Formula, Space group, Case, Functional, Result
trigonal CaP2Zn2, "P-3m1, no. 164", geometry: r2SCAN, mBJ, calculated band gap 1.4 eV
monoclinic Co2Na7O6, "C2/c, no. 15", -, PBE0, spin magnetic moment of Co 2.76 μB; spin magnetic moment of O 0.31 μB